formula & case & theory & remark & result \\
\hline
nitrided SiO$_2$/Si$_{0.75}$Ge$_{0.25}$(110) (strained to Si) & O atom (bonded to 2 Si at 1.61 to 1.66 Å with an angle of 145°; 3.4 Å from the defect's centre; 0.5 Å into the amorphous SiO2 from the interface) at a Si dangling bond (backed by two Si and one Ge) (charge 0; spin moment 1 μB; 1.0 Å into the Si0.75Ge0.25 from the interface) in a stack & HSE06 ΔSCF & atoms' shifts narrowly missed their lab check; one small model of the interface; the mean of any spin-split line & ΔE$_B$(O 1s) relative to the same atom in the defect-free system 0.01 eV \\
hydroxylated h-La$_2$O$_3$(0001) with 10.0 OH nm⁻² & Zr atom (in C6H16N2Zr; bonded to 2 N, and to 3 O of the surface) of the adsorbed product of the step O-H* + O-Zr(NEtMe)3* → (O)2Zr(NEtMe)2* + HNEtMe (earlier: Zr(NEtMe)4 binds at O-H and loses NEtMe as HNEtMe), coverage 0.83 per nm² & r2SCAN on r2SCAN+rVV10 geometries & one of several forms of this termination; the surface is metastable, as it has a lower form; the product may have lower forms & ground-state q$_{Bader}$(Zr) 2.46 e \\
amorphous form of Ga$_2$O$_3$ & O atom (bonded to 3 Ga; 2.45 Å from the defect) (the lower in shift of 2 such) at interstitial H (charge -1; as a hydroxyl; nearest metals Ga at 2.5 Å, Ga at 2.6 Å, Ga at 3.1 Å, Ga at 3.1 Å and Ga at 3.2 Å) & r2SCAN meta-GGA & not checked against measurements; a learned potential made the glass; metals trap two of the electrons; includes a lasting rearrangement of the glass; without the cell's charged background, about 0.2 eV higher per unit of positive charge; with the core hole its sign may differ & ΔE$_B$(O 1s, initial state) with respect to the pristine-film O average -0.58 eV; initial-state O 1s core-level shift (CLS) from the same atom's binding energy in the pristine structure -0.44 eV \\
the reaction CH3OH* → CH2OH* + H* on Ir(211) precovered with 1.6 (EtCp) per nm² & 1.82 nm² cell & harmonic transition-state theory on rev-vdW-DF2 & this method missed its lab check on clean surfaces' barriers; the barrier may be too high, as the path starts above the reactants' lowest state & log10 k$_f$(200 °C) in s⁻¹ 8.7; log10 k$_f$(300 °C) in s⁻¹ 9.4; log10 k$_f$(400 °C) in s⁻¹ 9.9; log10 k$_b$ (s⁻¹ per site, unit coverages) at 300 °C 2.9 \\